Task: estimate the DFT (r2SCAN) result for SnZn2Zr (P4/mmm, #123).
Answer: mass density 7.80 g cm⁻³, energy relative to the most stable decomposition products -5 meV per atom, cohesive energy 3.32 eV per atom and DOS(EF) 0.26 per eV per atom

Task: estimate the r2SCAN+rVV10 result for LaZrTa3O11 (P6322).
Answer: mass density 7.35 g cm⁻³, energy relative to the most stable decomposition products 14 meV per atom and cohesive energy 7.59 eV per atom

Q: What does r2SCAN+rVV10 give for AuB4C16N16Zn (C2/m, #12)?
A: The mass density is 2.05 g cm⁻³, the energy relative to the most stable decomposition products is 659 meV per atom and the cohesive energy is 5.74 eV per atom.

Task: estimate the DFT (r2SCAN) result for Al3Ir4Li (I4/mmm, #139).
Answer: mass density 13.65 g cm⁻³, energy relative to the most stable decomposition products 12 meV per atom, cohesive energy 6.00 eV per atom and DOS(EF) 0.23 per eV per atom

Task: estimate the rev-vdW-DF2 result for AlSr2Zn (R3m, #160).
Answer: mass density 3.20 g cm⁻³, energy relative to the most stable decomposition products 49 meV per atom and DOS(EF) 1.09 per eV per atom

Q: What does r2SCAN0 give for Ba16O32WZr7 (P4/mmm, #123)?
A: The mass density is 6.31 g cm⁻³ and the energy relative to the most stable decomposition products is 16 meV per atom.

Task: estimate the r2SCAN+rVV10 result for 3R-ZrCl2 (R3m).
Answer: mass density 4.19 g cm⁻³, energy relative to the most stable decomposition products -102 meV per atom and cohesive energy 4.88 eV per atom

Q: What does r2SCAN+rVV10 give for cadmium orthosilicate (Fddd, #70)?
A: The mass density is 6.08 g cm⁻³, the energy relative to the most stable decomposition products is -16 meV per atom and the cohesive energy is 4.79 eV per atom.

Q: What does DFT (r2SCAN) give for Dy4O14SnTi3 (R-3m, #166)?
A: The mass density is 7.18 g cm⁻³ and the energy relative to the most stable decomposition products is 14 meV per atom.

Q: What does DFT (r2SCAN) give for Sc2Pd21P6 (Fm-3m)?
A: The mass density is 9.60 g cm⁻³, the energy relative to the most stable decomposition products is 17 meV per atom, the cohesive energy is 4.59 eV per atom and the DOS(EF) is 0.29 per eV per atom.

Q: What does r2SCAN+rVV10 give for In3Ni (Pnma, #62)?
A: The mass density is 8.53 g cm⁻³, the energy relative to the most stable decomposition products is 47 meV per atom, the cohesive energy is 3.32 eV per atom and the DOS(EF) is 0.34 per eV per atom.

When InGe2SbTe5 (trigonal, P-3m1) is measured, the density is 6.4356 g/cm³ (X-ray density from lattice parameters).
Q: What does r2SCAN+rVV10 give for InGe2SbTe5 (P3m1)?
A: The mass density is 6.39 g cm⁻³, the energy relative to the most stable decomposition products is 37 meV per atom and the cohesive energy is 3.05 eV per atom.

Q: What does DFT (r2SCAN) give for CPtZr3 (Cmcm, #63)?
A: The mass density is 9.02 g cm⁻³, the energy relative to the most stable decomposition products is -16 meV per atom, the cohesive energy is 7.02 eV per atom and the DOS(EF) is 0.52 per eV per atom.

Task: estimate the DFT (r2SCAN) result for FInO3Te (P21/m, #11).
Answer: mass density 5.41 g cm⁻³, energy relative to the most stable decomposition products 61 meV per atom and cohesive energy 4.00 eV per atom

Q: What does r2SCAN+rVV10 give for As2BaCa2O8 (R-3, #148)?
A: The mass density is 4.75 g cm⁻³, the energy relative to the most stable decomposition products is 9 meV per atom and the cohesive energy is 5.29 eV per atom.

Experiment gives Zn2TiO4 (spinel, Fd-3m) a density of 5.12 g/cm³.
Task: estimate the DFT (r2SCAN) result for zinc orthotitanate (Pnma, #62).
Answer: mass density 4.25 g cm⁻³, energy relative to the most stable decomposition products 82 meV per atom and cohesive energy 5.00 eV per atom